First-principles data

DFT-PBEsol gives the Y5SiSe5 (100) surface in C2/m (d_slab = 12.1 Å) a surface formation energy of 1.28 J/m².
DFT-PBEsol gives a neutral gallium vacancy defect (site 1 of 2) in ordered In0.25Ga0.5Al0.25As in I-4 (relative to the pure elements, supercell of 32 atoms) a ΔE_f of 3.32 eV.
DFT-PBEsol gives a molybdenum dopant on a tantalum site in ordered Ta0.5Nb0.5Al in P4/mmm (substitution level 1/8) an energy of substitution of 0.34 eV.
rVV10 predicts that a sheet of AgBrCl in Cm (3-layer) has a theoretical electronic band gap of 0.00 eV.
DFT-HSE06 gives the Cs2SeF4Cl2 (101) surface in I4/m (d_slab = 5.8 Å) a theoretical electronic band gap of 4.12 eV.
DFT-r2SCAN gives ordered Sc2In0.5Al0.5 in Amm2 a mean atomic volume of 22.2 Å³/atom.
PET-OMat-S (machine-learned potential) predicts that TiNb2Mo3 in P4/mmm has an elastic constant C44 of 9.40 GPa, a ν_H of 0.437, a polycrystalline P-wave velocity of 5.071 km s⁻¹, a shear sound speed (polycrystalline) of 1.696 km s⁻¹ and a Θ_D (elastic) of 225.3 K.
DFT-PBEsol predicts that a (001) film of MgHf4N5 (approximately 9 Å thick, {100} in cubic notation, with cadmium replacing the outermost magnesium) has an average nearest-neighbor distance ⟨d_NN⟩ of 2.186 Å, a thickness d from the bottommost to the topmost atom of 10.24 Å and a nearest-neighbour distance from a substitution site to the rest of the slab of 3.011 Å.
DFT-PBEsol gives the Rh3In4 (0001) surface in R-3m (d_slab = 7.2 Å) a surface formation energy of 1.13 J/m².
DFT-r2SCAN gives a hafnium dopant on a zirconium site (4-fold site) in ordered Zr0.75Ti0.25O2 in Fmm2 (substitution level 1/6) a theoretical largest E_g near the Fermi energy of 3.819 eV and a theoretical gap between the highest occupied and lowest unoccupied levels of 3.819 eV.
DFT-r2SCAN predicts that Ca3CuN2O in P4/mmm has an a-axis lattice constant of 3.491 Å, a c of 8.531 Å, a density ρ of 3.638 g/cc, an average nearest-neighbor distance ⟨d_NN⟩ of 2.121 Å and a mean O–neighbor distance (6 nearest neighbors) of 2.423 Å.
DFT-r2SCAN gives the LuSeO3F (010) surface in P21/m (d_slab = 6.9 Å) a theoretical min. direct gap of 4.850 eV.
DFT-HSE06 gives a neutral phosphorus vacancy defect in cristobalite-type PNO in I212121 (relative to the pure elements, supercell of 48 atoms) a ΔE_f of 9.67 eV.
DFT-r2SCAN gives BaGa4Al3 in P4/mmm an a-axis lattice constant of 4.715 Å and a c of 7.761 Å.
DFT-PBEsol predicts that the AuAg (0001) surface in P-3m1 (d_slab = 9.5 Å) has a theoretical electronic band gap of 0.00 eV.
r²SCAN+rVV10 gives the Co2P2O7 (110) surface in C2/m (d_slab = 10.0 Å) an ionisation energy of 6.37 eV.
HISS gives a neutral cadmium vacancy defect in KCdFCl2 in P21/m (periodic cell with 30 atoms) a theoretical largest E_g near the Fermi energy of 4.700 eV and a theoretical gap between the highest occupied and lowest unoccupied levels of 4.700 eV.
PET-MAD-S 1.6 (machine-learned potential) predicts that an antimony dopant on a bismuth site in Mg2InBi in P4/mmm (substitution level 1/8) has an energy of substitution of -0.18 eV.
optB88-vdW predicts that a silver dopant on a copper site in Pt2CuAl in P4/mmm (substitution level 1/8) (remark: doubtful: it includes the strain energy of another functional's geometry) has an energy of substitution of 0.78 eV.
DFT-HSE06 predicts that the CaZnSi (11-20) surface in P63/mmc (d_slab = 8.4 Å) (remark: doubtful: this k-mesh is coarse for a metal) has an ionisation energy of 3.85 eV.
DFT-PBEsol predicts that a lithium dopant on a cadmium site in stannite Cu2CdGeSe4 (substitution level 1/4) has an energy of substitution of -0.86 eV.
DFT-r2SCAN gives wurtz-stannite Ag2CdGeS4 a formation energy per atom of -0.45 eV atom⁻¹.
DFT (LDA) gives the ScSH (11-20) surface in P-6m2 (d_slab = 3.5 Å) a conduction band minimum below the vacuum level of 6.06 eV.
DFT-PBEsol predicts that the CsRbPdSe2 (010) surface in Imm2 (d_slab = 7.6 Å) has a surface formation energy of 0.35 J/m².